With DFT (r2SCAN), we obtain for Mg5Ir6Si in Immm, No. 71 an interband ε2 (3 eV) of 9.9 and an interband ε2 (5 eV) of 6.1. Calculations on Y2IrPt3Si4 in P-4m2 with DFT (r2SCAN) yield an interband ε2 (0.5 eV) of 29, an interband ε2 (0.75 eV) of 17, an interband ε2 (1 eV) of 14, an interband ε2 (1.25 eV) of 20, an interband ε2 (1.5 eV) of 18 and an interband ε2 (2 eV) of 14. With DFT (r2SCAN), we obtain for SrLa4In5 in P4/mmm, No. 123 an interband ε2 (3 eV) of 8.2 and an interband ε2 (5 eV) of 4.3. Calculations on SrZn4Si2 in Cmmm, No. 65 with DFT (r2SCAN) yield an interband ε2 (0.5 eV) of 16, an interband ε2 (0.75 eV) of 18, an interband ε2 (1 eV) of 18, an interband ε2 (1.25 eV) of 19, an interband ε2 (1.5 eV) of 21 and an interband ε2 (2 eV) of 29. Calculations on Ti2PdPt in Cmmm, No. 65 with DFT (r2SCAN) yield an interband ε2 (3 eV) of 13 and an interband ε2 (5 eV) of 12. With DFT (r2SCAN), we obtain for Co2RuZnN in P4/mmm an interband ε2 (3 eV) of 12 and an interband ε2 (5 eV) of 10. With DFT (r2SCAN), we obtain for Cu5Te6 in C2/m, No. 12 an interband ε2 (3 eV) of 5.4 and an interband ε2 (5 eV) of 5.9. With DFT (r2SCAN), we obtain for Y3Pd2Ga9 in Immm, No. 71 an interband ε2 (0.5 eV) of 65, an interband ε2 (0.75 eV) of 42, an interband ε2 (1 eV) of 32, an interband ε2 (1.25 eV) of 36, an interband ε2 (1.5 eV) of 33 and an interband ε2 (2 eV) of 33. Calculations on CaCuZnAl in R3m, No. 160 with DFT (r2SCAN) yield an interband ε2 (0.5 eV) of 52, an interband ε2 (0.75 eV) of 20, an interband ε2 (1 eV) of 23, an interband ε2 (1.25 eV) of 17, an interband ε2 (1.5 eV) of 13 and an interband ε2 (2 eV) of 8.0. Calculations on Rh8Pt2Al in C2/m, No. 12 with DFT (r2SCAN) yield an interband ε2 (3 eV) of 14 and an interband ε2 (5 eV) of 4.8. Calculations on Cu3Al in I4/mmm, No. 139 with DFT (r2SCAN) yield an interband ε2 (0.5 eV) of 31, an interband ε2 (0.75 eV) of 12, an interband ε2 (1 eV) of 17, an interband ε2 (1.25 eV) of 8.3, an interband ε2 (1.5 eV) of 4.6 and an interband ε2 (2 eV) of 2.0. With DFT (r2SCAN), we obtain for YPd6Ge in P4/mmm an interband ε2 (3 eV) of 18 and an interband ε2 (5 eV) of 8.5. Calculations on La2RhAu3Zn4 in P-4m2 with DFT (r2SCAN) yield an interband ε2 (3 eV) of 7.7 and an interband ε2 (5 eV) of 6.5. With DFT (r2SCAN), we obtain for delta-Ga in R-3m, No. 166 an interband ε2 (0.5 eV) of 293, an interband ε2 (0.75 eV) of 173, an interband ε2 (1 eV) of 120, an interband ε2 (1.25 eV) of 82, an interband ε2 (1.5 eV) of 55 and an interband ε2 (2 eV) of 27. Calculations on Zr6GaSn2 in P-62m with DFT (r2SCAN) yield an interband ε2 (0.5 eV) of 41, an interband ε2 (0.75 eV) of 24, an interband ε2 (1 eV) of 19, an interband ε2 (1.25 eV) of 29, an interband ε2 (1.5 eV) of 35 and an interband ε2 (2 eV) of 16. With r²SCAN+rVV10, we obtain for Y3InSe2 in Immm an interband ε2 (3 eV) of 7.9 and an interband ε2 (5 eV) of 5.3.